Computed values

1. monoclinic C10H9BrClNO2 (space group P21): r²SCAN+rVV10 formation energy per atom -0.23 eV atom⁻¹
2. triclinic Li2 O18 P6 Sn1 (space group P1): r2SCAN average volume of lithium atoms by Bader partitioning 3.4 Å³, average volume of tin atoms by Bader partitioning 9.4 Å³, average volume of phosphorus atoms by Bader partitioning 2.9 Å³, average volume of oxygen atoms by Bader partitioning 17.1 Å³